CaBr4 (P-1, No. 2) by r²SCAN+rVV10 → electron density of states mass 4.4 m_e, effective density of conduction states at 300 K 2.3e+20 per cm³, distance to the next conduction band 0.14 eV, hole mass 1.5 m_e, hole density of states mass 2.2 m_e, effective density of valence states at 300 K 8.4e+19 per cm³
Mg3Mn4O7 (Immm) by r²SCAN+U → electron density of states mass 0.34 m_e, effective density of conduction states at 300 K 4.9e+18 per cm³, distance to the next conduction band of its spin 1.50 eV, hole mass 4.6 m_e, hole density of states mass 8.5 m_e, effective density of valence states at 300 K 6.2e+20 per cm³
fluorite-type cobalt fluoride by r²SCAN+U → electron density of states mass 5.6 m_e, effective density of conduction states at 300 K 3.3e+20 per cm³, distance to the next conduction band of its spin 0.02 eV, hole mass 9.1 m_e, hole density of states mass 18 m_e, effective density of valence states at 300 K 2e+21 per cm³
Ac6PuO12 (R-3, No. 148) by DFT (r2SCAN) → electron density of states mass 15 m_e, effective density of conduction states at 300 K 1.4e+21 per cm³, distance to the next conduction band of its spin 0.00 eV, distance to the conduction bottom of the other spin 0.62 eV, hole mass 22 m_e, hole density of states mass 7.5 m_e
RbPuGe2Br8 (P-1) by r²SCAN+rVV10 → electron density of states mass 11 m_e, effective density of conduction states at 300 K 8.8e+20 per cm³, distance to the next conduction band of its spin 0.01 eV, distance to the conduction bottom of the other spin 1.47 eV, hole density of states mass 17 m_e, effective density of valence states at 300 K 1.7e+21 per cm³
NaLi2NpS4 (I-4m2, No. 119) by DFT (r2SCAN) → electron density of states mass 5.8 m_e, effective density of conduction states at 300 K 3.5e+20 per cm³, distance to the next conduction band of its spin 0.02 eV, hole mass 3.4 m_e, hole density of states mass 4.3 m_e, effective density of valence states at 300 K 2.2e+20 per cm³
Pb2CoNpO8 (Cmmm) by DFT (r2SCAN) → electron density of states mass 4.8 m_e, effective density of conduction states at 300 K 2.6e+20 per cm³, distance to the next conduction band of its spin 0.01 eV, hole mass 16 m_e, hole density of states mass 10 m_e, effective density of valence states at 300 K 8e+20 per cm³
Rb2TaI2Br4 (Fmmm, No. 69) by r²SCAN+rVV10 → electron density of states mass 2.0 m_e, effective density of conduction states at 300 K 7e+19 per cm³, distance to the next conduction band of its spin 0.22 eV, hole mass 11 m_e, hole density of states mass 10 m_e, effective density of valence states at 300 K 8.1e+20 per cm³
AcBiAs2 (Pm, No. 6) by r²SCAN+rVV10 → electron density of states mass 0.55 m_e, effective density of conduction states at 300 K 1e+19 per cm³, distance to the next conduction band 0.75 eV, hole mass 0.26 m_e, hole density of states mass 0.59 m_e, effective density of valence states at 300 K 1.1e+19 per cm³
V2I3Br3 (Pm, No. 6) by r²SCAN+U+rVV10 → electron density of states mass 4.5 m_e, effective density of conduction states at 300 K 2.4e+20 per cm³, distance to the next conduction band of its spin 0.00 eV, hole mass 2.1 m_e, hole density of states mass 3.0 m_e, effective density of valence states at 300 K 1.3e+20 per cm³
NaSm2IrO6 (P21/c, No. 14) by DFT (r2SCAN) → electron density of states mass 6.8 m_e, effective density of conduction states at 300 K 4.5e+20 per cm³, distance to the next conduction band of its spin 0.00 eV, hole mass 9.0 m_e, hole density of states mass 15 m_e, effective density of valence states at 300 K 1.4e+21 per cm³
Ba3CdGe2O8 (P-3m1, No. 164) by DFT (r2SCAN) → electron density of states mass 0.38 m_e, effective density of conduction states at 300 K 5.9e+18 per cm³, distance to the next conduction band 1.80 eV, hole mass 2.9 m_e, hole density of states mass 12 m_e, effective density of valence states at 300 K 1e+21 per cm³
HgMn(SCN)4 (I-4) by DFT (r2SCAN) → electron density of states mass 2.4 m_e, effective density of conduction states at 300 K 9.6e+19 per cm³, distance to the next conduction band of its spin 0.00 eV, hole mass 8.6 m_e, hole density of states mass 7.6 m_e, effective density of valence states at 300 K 5.3e+20 per cm³
Eu2Mo4O15 (P-1, No. 2) by DFT (r2SCAN) → electron density of states mass 16 m_e, effective density of conduction states at 300 K 1.6e+21 per cm³, distance to the next conduction band of its spin 0.00 eV, distance to the conduction bottom of the other spin 2.35 eV, hole mass 45 m_e, hole density of states mass 10 m_e
AcScO2S (P4mm, No. 99) by DFT (r2SCAN) → electron density of states mass 1.8 m_e, effective density of conduction states at 300 K 6.2e+19 per cm³, distance to the next conduction band 0.62 eV, hole mass 1.2 m_e, hole density of states mass 2.2 m_e, effective density of valence states at 300 K 7.9e+19 per cm³
Rb2GdTmS4 (P-3m1) by r²SCAN+rVV10 → electron density of states mass 1.2 m_e, effective density of conduction states at 300 K 3.3e+19 per cm³, distance to the next conduction band of its spin 0.03 eV, hole mass 1.1 m_e, hole density of states mass 3.4 m_e, effective density of valence states at 300 K 1.6e+20 per cm³